r2SCAN gives Cu substituting for Si at the coincidence interface of Si-terminated NiSi2(111) with N-terminated TiN(111) (substituting for Si 2.0 Å from the interface plane, one solute atom per 0.88 nm², matched at 7:12 surface cells, rotated by 10.9°, TiN strained by -2.8% and -2.8%) (remark: not checked against measurements; an idealized interface, with no sites tried inside the TiN) an impurity segregation energy with respect to a substitutional lattice site in bulk NiSi2 (negative if bound) of 0.70 eV.